First-principles data

| formula | space group | system | method | remark | result |
|---|---|---|---|---|---|
| TbSF | P4/nmm | F vacancy | r2SCAN with HSE06 band edges | 4f levels left out | (+1/0) charge transition level above the VBM 2.15 eV; (+1/0) charge transition level below the CBM 0.02 eV |
| cubic IrCs2Cl6 | Fm-3m | (110) slab, 2 Cl termination above Cs2IrCl2, from the bulk band edges | HSE06 | - | ionization potential 7.14 eV |
| cubic SiAs4Se8 | F-43m | Sn substitutional on As (Sn_As) | r2SCAN+rVV10 with HSE06 band edges | - | emission FWHM at 300 K for hole capture in charge state -1 0.25 eV |
| L12 Mn3Ge | Pm-3m | dilute Bi solute | r2SCAN | it replaces Ge | solution energy at the solubility limit 1.31 eV; misfit volume ΔV 16.5 Å³ per solute atom |
| MgTe0.375Se0.625 | P63mc | random alloy | r2SCAN+rVV10 | - | mixing enthalpy ΔH_mix 15.1 meV/atom; enthalpic interaction parameter 0.129 eV per shared site; volumetric mass density 3.53 g/cc; excess volume relative to Vegard's law -0.2 % |
| monoclinic NaBrF6 | C2/m | - | HSE06 | - | calculated monolayer bandgap Eg 5.27 eV |
| tetragonal Cd2TeS | I-42d | (001) slab, half a layer of Cd termination above TeS, from the bulk band edges | HSE06 | - | electron affinity (EA) 4.09 eV |
| half-Heusler PtYSb | - | (100) slab, Pt termination above YSb, from the bulk band edges | r2SCAN | - | electron affinity (EA) 3.73 eV |
| orthorhombic HfSe3 | Cmcm | (010) slab, 2 Se termination above Hf, from the bulk band edges | r2SCAN+rVV10 | - | electron affinity (EA) 5.10 eV |
| AgAlS2 | P3m1 | S vacancy, site 1c at 2/3 1/3 0.26, in the growth that favours it most | r2SCAN with HSE06 band edges | further charges may be stable; The perfect crystal gains by a distortion that a defect or a carrier set off in another calculation, so it is probably unstable at 0 K, and these numbers are for the undistorted form | defect formation energy of the +2 charge state for EF at the valence band edge -1.27 eV; defect formation energy of the +1 charge state for EF at the valence band edge 0.63 eV; defect formation energy of the 0 charge state for EF at the valence band edge 2.19 eV |
| orthorhombic BiAsS3 | Pnma | - | r2SCAN+rVV10 | - | minimum As–S interatomic distance 2.32 Å; minimum Bi–S interatomic distance 2.64 Å |
| orthorhombic Sn4PtPdCa2 | Amm2 | (100) slab, half a layer of CaPd termination above Sn | r2SCAN | - | E_surf 0.90 J m⁻² |